Calculated properties

According to HSEsol, Au substituting for Si (Au_Si) in quartz (SiO2) (P3_221, trigonal) (global-minimum configuration found for each charge state) (remark: depends on the cell's size; not checked against measurements) has a pressure coefficient of the (0/-1) transition level relative to the valence band maximum of 92 meV/GPa and a rate of change with pressure of EC − ET for the (0/-1) level of 12 meV/GPa.